DFT results

| Crystal | Symmetry | Theory | Remark | Result |
|---|---|---|---|---|
| CuPt-ordered GaAlAs2 | R3m | r2SCAN+rVV10 | - | flatness of the Wulff polyhedron 1; area-weighted mean surface energy from the Wulff construction 0.93 J/m² |
| Ge7Si9 | P1, triclinic | r2SCAN+rVV10 | - | flatness of the Wulff polyhedron 1.04 |
| ScZn2SbO6 | R3, rhombohedral | DFT-r2SCAN | - | flatness of the Wulff polyhedron 1.09 |
| MgCd2S3 | Cmc21 | r2SCAN+rVV10 | - | flatness of the Wulff polyhedron 1.01; area-weighted mean surface energy from the Wulff construction 0.671 J/m²; 5 nm particle formation energy -0.941 eV/atom |
| Cu2MgSiSe4 | Pmn21 | r2SCAN+rVV10 | - | flatness of the Wulff polyhedron 1.43; fractional area of the dominant set of symmetry-equivalent faces on the Wulff polyhedron 36 %; area-weighted mean surface energy from the Wulff construction 0.465 J/m² |
| Ag2GeTe2S | Cmc21, orthorhombic | r2SCAN+rVV10 | - | flatness of the Wulff polyhedron 1.48; fractional area of the dominant set of symmetry-equivalent faces on the Wulff polyhedron 33 %; area-weighted mean surface energy from the Wulff construction 0.308 J/m² |
| CuNbO3 | C2/m | r2SCAN+U | - | flatness of the Wulff polyhedron 1.08; fractional area of the dominant set of symmetry-equivalent faces on the Wulff polyhedron 45 %; 5 nm particle formation energy -2.172 eV/atom; sphericity (Wulff construction) 0.879 |
| Sn2Ca3O7 | Cmc21, orthorhombic | DFT-r2SCAN | - | flatness of the Wulff polyhedron 1.16; fractional area of the dominant set of symmetry-equivalent faces on the Wulff polyhedron 36 %; area-weighted mean surface energy from the Wulff construction 1.20 J/m² |
| NbPrSrBaO6 | P21, monoclinic | r2SCAN+rVV10 | - | flatness of the Wulff polyhedron 1.04 |
| Bi25O38 | P1, triclinic | r2SCAN+rVV10 | with most of the surface rearranged | flatness of the Wulff polyhedron 1.05; fractional area of the dominant set of symmetry-equivalent faces on the Wulff polyhedron 12 % |
| hexagonal CdTe | - | r2SCAN+rVV10 | - | flatness of the Wulff polyhedron 1; area-weighted mean surface energy from the Wulff construction 0.395 J/m² |
| CaGaO4B | Ccc2, orthorhombic | DFT-r2SCAN | - | flatness of the Wulff polyhedron 1.7; fractional area of the dominant set of symmetry-equivalent faces on the Wulff polyhedron 45 %; area-weighted mean surface energy from the Wulff construction 0.68 J/m²; 5 nm particle formation energy -2.621 eV/atom |